Computed values

With B3LYP-D4/C-PCM, we obtain for the fourth intermediate in the aqueous cleavage of the Si-O bond of Si(OSiH3)2F-OSiH3 (a cluster model of SiO2) by water (3 further explicit waters, in pure water, associative path; at this point: adduct) an internuclear distance of the scissile Si–O bond to the leaving group of 1.941 Å.

Calculations on the intermediate in the aqueous cleavage of the Si-O bond of Si(CH3)(OH)2-OSiH3 (a cluster model of a low-k organosilicate) by H3PO4 (2 further explicit waters, etchant at 1 mol/L, associative path; at this point: adduct) with B3LYP-D4/C-PCM yield an internuclear distance of the scissile Si–O bond to the leaving group of 1.644 Å.

Calculations on the intermediate of water-mediated Si-O bond cleavage in Si(GeH3)3-OH (SiGe cluster model) in aqueous solution (3 further explicit waters, in pure water, associative path; at this point: adduct) with B3LYP-D4/C-PCM yield an internuclear distance of the scissile Si–O bond to the leaving group of 1.828 Å.

Calculations on the second transition state in the aqueous cleavage of the Si-O bond of Si(C(CH3)3)(OH)2-OSiH3 (a cluster model of a low-k film or a silane's monolayer) by HF2⁻ (3 further explicit waters, etchant at 1 mol/L, associative path; at this point: Si-O breaks and H transfer) with B3LYP-D4/C-PCM yield an internuclear distance of the scissile Si–O bond to the leaving group of 1.916 Å and a magnitude of the imaginary vibrational frequency of 129 1/cm.

Calculations on the first intermediate in the aqueous cleavage of the Si-O bond of SiF3-OAl(OH)2(H2O) (a cluster model of a silicate of Al) by H3PO4 (3 further explicit waters, etchant at 1 mol/L, associative path; at this point: adduct) with B3LYP-D4/C-PCM yield an internuclear distance of the scissile Si–O bond to the leaving group of 1.597 Å.

With B3LYP-D4/C-PCM, we obtain for the first intermediate in the aqueous cleavage of the Si-O bond of Si(OH)3-OHf(OH)3 (a cluster model of a silicate of Hf) by F⁻ (3 further explicit waters, etchant at 1 mol/L, associative path; at this point: adduct) an internuclear distance of the scissile Si–O bond to the leaving group of 1.639 Å, an interatomic distance between Si and F in the new bond of 1.803 Å and a ∠(new ligand–central atom–leaving group) of 92 degrees.

With B3LYP-D4/C-PCM, we obtain for the first intermediate in the aqueous cleavage of the Si-O bond of Si(OSiH3)2(OH)-OH (a cluster model of SiO2) by HO2⁻ (keeping its O-O bond) (3 further explicit waters, etchant at 1 mol/L, associative path; at this point: adduct) an internuclear distance of the scissile Si–O bond to the leaving group of 1.701 Å.

With ωB97X-D3(BJ), we obtain for the gas-phase reaction MoOCl4 + Si(OCH3)(OSiH3)3 → Mo(OSi(OSiH3)3)(CH3O)Cl4 (second reactant: a molecular model of a methoxy group; surface modeled: silica) a silicon–oxygen distance across the broken bond in the product of 4.96 Å, a Mayer's bond order for the ruptured silicon-oxygen bond in the reaction product of 0.00, a length of the newly formed Mo–O bond in the product of 1.80 Å, a Mayer bond order of the product's new molybdenum–oxygen bond of 1.21, a length of the newly formed Si–O bond in the product of 1.67 Å and a Mayer bond order of the product's new silicon–oxygen bond of 0.91.

With ωB97X-D3(BJ), we obtain for the product complex of the gas-phase ligand exchange Rh(acac)(cod) + SiH2I2 → Rh(cod)I + SiH2IOC(CH3)(CHC(CH3)(O)) (singlet; acac: acetylacetonate, cod: 1,5-cyclooctadiene) a d(Si–O) for the bond formed by the reaction of 1.72 Å and a Si–O Mayer BO (bond made in the reaction) of 1.58.

Calculations on the gas-phase protolysis SiH(CH3)3 + CH3C(O)OH → SiH(CH3)2(OC(CH3)(O)) + CH4 with ωB97X-D3(BJ) yield a Si-O distance (new bond, first product) of 1.70 Å, a MBO(Si–O) for the new bond in the first product of 1.01, a Hirshfeld charge q(Si) in the first product of 0.43 e, a H-C distance (new bond, second product) of 1.10 Å and a Mayer bond order between the newly bonded H and C atoms in the second product of 1.00.

With B3LYP-D4/C-PCM, we obtain for the first transition state in the aqueous cleavage of the Si-O bond of SiF3-OAl(OH)3⁻ (a cluster model of a silicate of Al) by F⁻ (3 further explicit waters, etchant at 1 mol/L, associative path; at this point: Si-F forms) (remark: continuum solvation is poor at so high a charge) an internuclear distance of the scissile Si–O bond to the leaving group of 1.559 Å, a magnitude of the imaginary vibrational frequency of 68 1/cm, a Si···F distance for the bond being formed of 2.615 Å and an angle θ between the incipient bond and the bond to the leaving group (LG) of 82 degrees.

Calculations on the third transition state in the aqueous cleavage of the Si-O bond of Si(OH)2F-OSi(OH)3 (a cluster model of SiO2) by acid hydrolysis with H3O⁺ (2 further explicit waters, etchant at 1 mol/L, associative path; at this point: Si-O breaks and H transfer) with B3LYP-D4/C-PCM yield an internuclear distance of the scissile Si–O bond to the leaving group of 2.049 Å and a magnitude of the imaginary vibrational frequency of 320 1/cm.

Calculations on the first transition state in the aqueous cleavage of the Si-O bond of Si(CH2Cl)(CH3)2-OSiH3 (a cluster model of a silylated oxide or low-k film) by HF (3 further explicit waters, etchant at 1 mol/L, associative path; at this point: Si-F forms and 2 H transfers) with B3LYP-D4/C-PCM yield an internuclear distance of the scissile Si–O bond to the leaving group of 1.826 Å, a magnitude of the imaginary vibrational frequency of 506 1/cm, a Si···F distance for the bond being formed of 1.937 Å and an angle θ between the incipient bond and the bond to the leaving group (LG) of 170 degrees.

With B3LYP-D4/C-PCM, we obtain for the fourth intermediate in the aqueous cleavage of the Si-N bond of SiF3-NHSiH3 (a cluster model of silicon nitride) by water (helped by H2SO4) (3 further explicit waters, etchant at 1 mol/L, its parts already together, associative path; at this point: adduct) an interatomic distance between Si and O in the new bond of 1.650 Å and a ∠(new ligand–central atom–leaving group) of 88 degrees.

With B3LYP-D4/C-PCM, we obtain for the intermediate in the aqueous cleavage of the Si-O bond of Si(OH)2F-OSiH3 (a cluster model of SiO2) by water (no further explicit waters, etchant at 1 mol/L, associative path; at this point: adduct) an internuclear distance of the scissile Si–O bond to the leaving group of 1.640 Å.

Calculations on the first transition state for NH3-assisted hydrolysis of the Si–O bond in Si(OH)F2-OSi(OH)3 (SiO2 cluster model) in aqueous solution (3 further explicit waters, etchant at 1 mol/L, associative path; at this point: Si-O forms and H transfer) with B3LYP-D4/C-PCM yield an internuclear distance of the scissile Si–O bond to the leaving group of 1.660 Å, a magnitude of the imaginary vibrational frequency of 708 1/cm, a Si···O distance for the bond being formed of 1.887 Å and an angle θ between the incipient bond and the bond to the leaving group (LG) of 91 degrees.

Calculations on the intermediate in the aqueous cleavage of the Si-O bond of SiH2(GeH3)-OH (a cluster model of SiGe) by OH⁻ (3 further explicit waters, etchant at 1 mol/L, associative path; at this point: adduct) with B3LYP-D4/C-PCM yield an internuclear distance of the scissile Si–O bond to the leaving group of 1.696 Å.

With B3LYP-D4/C-PCM, we obtain for the first intermediate in the aqueous oxidation of the Si-Si bond of SiF3-SiH3 (a cluster model of silicon) by HO2⁻ (3 further explicit waters, etchant at 1 mol/L, multistep oxidation; at this point: adduct) an interatomic distance between Si and O in the new bond of 1.674 Å and a ∠(new ligand–central atom–leaving group) of 122 degrees.

With B3LYP-D4/C-PCM, we obtain for the first transition state in the aqueous cleavage of the Si-O bond of SiF3-OZr(OH)3 (a cluster model of a silicate of Zr) by HF (3 further explicit waters, etchant at 1 mol/L, associative path; at this point: Si-F forms) an internuclear distance of the scissile Si–O bond to the leaving group of 1.578 Å, a magnitude of the imaginary vibrational frequency of 81 1/cm, a Si···F distance for the bond being formed of 2.415 Å and an angle θ between the incipient bond and the bond to the leaving group (LG) of 83 degrees.

Calculations on the first transition state in the aqueous cleavage of the Si-O bond of Si(OH)2F-OH by HO2⁻ (keeping its O-O bond) (3 further explicit waters, etchant at 1 mol/L, associative path; at this point: Si-O forms) with B3LYP-D4/C-PCM yield an internuclear distance of the scissile Si–O bond to the leaving group of 1.639 Å, a magnitude of the imaginary vibrational frequency of 45 1/cm, a Si···O distance for the bond being formed of 2.422 Å and an angle θ between the incipient bond and the bond to the leaving group (LG) of 80 degrees.

With B3LYP-D4/C-PCM, we obtain for the first intermediate in the aqueous cleavage of the Si-O bond of Si(CH2CH2CF3)(OH)2-OSiH3 (a cluster model of a low-k film or a silane's monolayer) by HF with H3O⁺ (3 further explicit waters, etchant at 1 mol/L, its parts already together, associative path; at this point: adduct) an internuclear distance of the scissile Si–O bond to the leaving group of 1.650 Å, an interatomic distance between Si and F in the new bond of 1.709 Å and a ∠(new ligand–central atom–leaving group) of 94 degrees.

Calculations on the second transition state in the aqueous cleavage of the Si-O bond of SiF3-OH by water (helped by H3PO4) (3 further explicit waters, etchant at 1 mol/L, associative path; at this point: 2 H transfers) with B3LYP-D4/C-PCM yield an internuclear distance of the scissile Si–O bond to the leaving group of 1.666 Å and a magnitude of the imaginary vibrational frequency of 578 1/cm.

With B3LYP-D4/C-PCM, we obtain for the fifth intermediate in the aqueous cleavage of the Si-O bond of SiF3-OAl(OH)3⁻ (a cluster model of a silicate of Al) by water (3 further explicit waters, in pure water, associative path; at this point: adduct) an internuclear distance of the scissile Si–O bond to the leaving group of 1.916 Å.

With B3LYP-D4/C-PCM, we obtain for the fifth intermediate in the aqueous cleavage of the Si-O bond of SiF3-OSiH3 (a cluster model of SiO2) by NH2OH (by its O) (3 further explicit waters, etchant at 1 mol/L, associative path; at this point: adduct) an internuclear distance of the scissile Si–O bond to the leaving group of 1.889 Å.